{"compound": "formation of [Sr(C6H4O2)(OH)(H2O)6]⁻ from [Sr(C6H4O2)(H2O)6] and H2O in aqueous solution with release of H⁺", "system": "ligand, in any protonation state: catecholate", "method": "r2SCAN-D4/SMD//B3LYP-D4 with no outer waters and a literature proton hydration energy", "remark": "the same calculation in ωB97M-V/SMD missed its lab check; the method's mean absolute error on like measurements is 4.0 log units", "−log K_a at 25 °C": 15.9}
{"compound": "the aqueous equilibrium [Cd(C2H7NO)(H2O)4]²⁺ + H2O ⇌ [Cd(C2H7NO)(OH)(H2O)4]⁺ + H⁺", "system": "ligand, in any protonation state: ethanolamine", "method": "r2SCAN-D4/SMD//B3LYP-D4 with 12 explicit outer waters", "remark": "the same calculation in ωB97M-V/SMD missed its lab check; the method's mean absolute error on like measurements is 2.6 log units", "−log K_a at 25 °C": 7.9}
{"compound": "dissociation of aqueous [Ag(C5H7O2)(H2O)] into H⁺ and [Ag(C5H7O2)(OH)]⁻", "system": "ligand, in any protonation state: acetylacetonate", "method": "ωB97M-V/SMD//B3LYP-D4 with no outer waters and a literature proton hydration energy", "remark": "this method missed its lab check; the method's mean absolute error on like measurements is 4.1 log units", "−log K_a at 25 °C": 10.9, "Δ_rG⦵(25 °C) [kJ/mol]": 62.5}
{"compound": "aqueous-phase process [Ca(C2H4NO2)(H2O)5]⁺ + H2O → [Ca(C2H4NO2)(OH)(H2O)5] + H⁺", "system": "ligand, in any protonation state: glycinate", "method": "PBE0-D3(BJ)/SMD//B3LYP-D4 with 12 explicit outer waters", "remark": "the same calculation in ωB97M-V/SMD missed its lab check; the method's mean absolute error on like measurements is 2.2 log units", "−log K_a at 25 °C": 11.8}
{"compound": "dissociation of aqueous [Ba(C4H4O6)(H2O)6] into H⁺ and [Ba(C4H4O6)(OH)(H2O)5]⁻", "system": "ligand, in any protonation state: L-tartrate", "method": "ωB97M-V/SMD//B3LYP-D4 with no outer waters and a literature proton hydration energy", "remark": "this method missed its lab check; the method's mean absolute error on like measurements is 4.1 log units", "−log K_a at 25 °C": 16.3, "Δ_rG⦵(25 °C) [kJ/mol]": 93.3}
{"compound": "dissociation of aqueous [WO2(C2H4O2)2(OH)2] into H⁺ and [WO2(C2H3O2)2(OH)(H2O)]⁻", "system": "ligand, in any protonation state: acetate", "method": "ωB97M-V/C-PCM//B3LYP-D4 with no outer waters and a literature proton hydration energy", "remark": "the same calculation in ωB97M-V/SMD missed its lab check", "−log K_a at 25 °C": -0.2}
{"compound": "dissociation of aqueous [TiO(C2H3O2)2(H2O)2] into H⁺ and [Ti(C2H3O2)2(OH)3]⁻", "system": "ligand, in any protonation state: acetate", "method": "LC-ωPBE-D3(BJ)/SMD//B3LYP-D4 with no outer waters and a literature proton hydration energy", "remark": "the same calculation in ωB97M-V/SMD missed its lab check; the method's mean absolute error on like measurements is 4.1 log units", "−log K_a at 25 °C": 6.4}
{"compound": "the aqueous equilibrium [B(C2H3O2)(OH)2] + H2O ⇌ [B(C2H3O2)(OH)3]⁻ + H⁺", "system": "ligand, in any protonation state: acetate", "method": "DLPNO-CCSD(T)/CBS//B3LYP-D4 plus ωB97M-V/SMD solvation with no outer waters and a literature proton hydration energy", "remark": "the same calculation in ωB97M-V/SMD missed its lab check; the method's mean absolute error on like measurements is 4.4 log units", "−log K_a at 25 °C": 6.8}
{"compound": "the aqueous equilibrium [Hf(C6H6O7)(H2O)5]²⁺ ⇌ [Hf(C6H5O7)(H2O)5]⁺ + H⁺", "system": "ligand, in any protonation state: citrate", "method": "ωB97M-V/SMD//B3LYP-D4 with 12 explicit outer waters", "remark": "this method missed its lab check; the method's mean absolute error on like measurements is 1.6 log units", "−log K_a at 25 °C": 1.1, "Δ_rG⦵(25 °C) [kJ/mol]": 6.2}
{"compound": "aqueous deprotonation reaction [Pd(C2H3O2)(H2O)3]⁺ → [Pd(C2H3O2)(OH)(H2O)2] + H⁺", "system": "ligand, in any protonation state: acetate", "method": "ωB97M-V/SMD//B3LYP-D4 with 12 explicit outer waters plus a DLPNO-CCSD(T) correction found without them", "remark": "the same calculation in ωB97M-V/SMD missed its lab check; the method's mean absolute error on like measurements is 1.9 log units", "−log K_a at 25 °C": 4.3}
{"compound": "aqueous deprotonation reaction [Pt(C5H7O2)(H2O)2]⁺ → [Pt(C5H7O2)(OH)(H2O)] + H⁺", "system": "ligand, in any protonation state: acetylacetonate", "method": "ωB97M-V/SMD//B3LYP-D4 with 12 explicit outer waters plus a DLPNO-CCSD(T) correction found without them", "remark": "the same calculation in ωB97M-V/SMD missed its lab check; the method's mean absolute error on like measurements is 1.9 log units", "−log K_a at 25 °C": 3.8}
{"compound": "aqueous-phase process [La(HSO4)(H2O)7]²⁺ + H2O → [La(SO4)(H2O)8]⁺ + H⁺", "system": "ligand, in any protonation state: sulfate", "method": "LC-ωPBE-D3(BJ)/SMD//B3LYP-D4 with no outer waters and a literature proton hydration energy", "remark": "the same calculation in ωB97M-V/SMD missed its lab check; the method's mean absolute error on like measurements is 4.1 log units", "−log K_a at 25 °C": 1.8}
{"compound": "aqueous hydrolysis step [Mn(C6H5O7)(H2O)4]⁻ + H2O → [Mn(C6H5O7)(OH)(H2O)4]²⁻ + H⁺", "system": "ligand, in any protonation state: citrate", "method": "ωB97M-V/SMD//B3LYP-D4 with no outer waters and a literature proton hydration energy", "remark": "this method missed its lab check; the method's mean absolute error on like measurements is 4.1 log units", "−log K_a at 25 °C": 15.9, "Δ_rG⦵(25 °C) [kJ/mol]": 90.6}
{"compound": "the aqueous equilibrium [Ru(C3H4N2)2(H2O)4]³⁺ ⇌ [Ru(C3H4N2)2(OH)(H2O)3]²⁺ + H⁺", "system": "ligand, in any protonation state: pyrazole", "method": "PBE0-D3(BJ)/SMD//B3LYP-D4 with 12 explicit outer waters", "remark": "the same calculation in ωB97M-V/SMD missed its lab check; the method's mean absolute error on like measurements is 2.2 log units", "−log K_a at 25 °C": -0.5}
{"compound": "aqueous protolysis reaction [Cr(C2H8N2)(H2O)4]³⁺ ⇄ [Cr(C2H8N2)(OH)(H2O)3]²⁺ + H⁺", "system": "ligand, in any protonation state: ethylenediamine", "method": "LC-ωPBE-D3(BJ)/SMD//B3LYP-D4 with no outer waters and a literature proton hydration energy", "remark": "the same calculation in ωB97M-V/SMD missed its lab check; the method's mean absolute error on like measurements is 4.1 log units", "−log K_a at 25 °C": -0.9}
{"compound": "aqueous protolysis reaction [Ce(HO2)(H2O)7]³⁺ ⇄ [Ce(O2)(H2O)7]²⁺ + H⁺", "system": "ligand, in any protonation state: peroxide", "method": "r2SCAN-D4/SMD//B3LYP-D4 with no outer waters and a literature proton hydration energy", "remark": "the same calculation in ωB97M-V/SMD missed its lab check; the method's mean absolute error on like measurements is 4.0 log units", "−log K_a at 25 °C": -7.1}
{"compound": "dissociation of aqueous [Sn(C2H3O2)(OH)3(H2O)2] into H⁺ and [Sn(C2H3O2)(OH)4(H2O)]⁻", "system": "ligand, in any protonation state: acetate", "method": "ωB97M-V/SMD//B3LYP-D4 with 12 explicit outer waters", "remark": "this method missed its lab check; the method's mean absolute error on like measurements is 1.6 log units", "−log K_a at 25 °C": 4.7, "Δ_rG⦵(25 °C) [kJ/mol]": 26.6}
{"compound": "dissociation of aqueous [Ge(C3H2O4)2(H2O)2] into H⁺ and [Ge(C3H2O4)2(OH)(H2O)]⁻", "system": "ligand, in any protonation state: malonate", "method": "LC-ωPBE-D3(BJ)/SMD//B3LYP-D4 with no outer waters and a literature proton hydration energy", "remark": "the same calculation in ωB97M-V/SMD missed its lab check; the method's mean absolute error on like measurements is 4.1 log units", "−log K_a at 25 °C": -4.0}